Simulation summary

r²SCAN on r²SCAN+rVV10 geometries run on bare (001) surface of monoclinic HfO₂, W atom (bonded to 6 F, and to O of the surface) of intact adsorbed WF6, θ = 0.95 nm⁻² (remark: the surface is metastable, as it has a lower form; at best metastable, as a reacted form is lower; a bond of the surface opens) finished: atoms-in-molecules (AIM) charge on W in the ground state = 3.22 e
r2SCAN run on tungsten interstitial in amorphous Zr₂Al₂O₇, charge state +2, averaged over the lowest-energy site in each cell (remark: a learned potential made the glass) finished: Bader charge of W = 1.77 e, net spin magnetization = 1 μ_B